First-principles data

Formula & Space group & Method & Result \\
\hline
CrFe3Rh4 & P4/mmm & r2SCAN & spontaneous magnetization 1.44 T; spin polarization at EF -23 % \\
V2OF7 & Pc, monoclinic & r2SCAN+U+rVV10 & spontaneous magnetization 0.10 T \\
SrYOsO6 & P-31c, trigonal & r2SCAN & spontaneous magnetization 0.086 T; spin polarization at EF 100 % \\
SrV2O(PO4)2 & Pnma, orthorhombic & r2SCAN+U & spontaneous magnetization 0.26 T \\